Computed values

Q: What does DFT-LDA give for RhAs (P63/mmc, #194) (fixed RhSb cell)?
A: The electronic DOS in a window of about ±0.2 eV centered on the Fermi energy is 0.718 states/eV per atom and the ⟨v_F⟩ is 5.344 10⁵ m/s.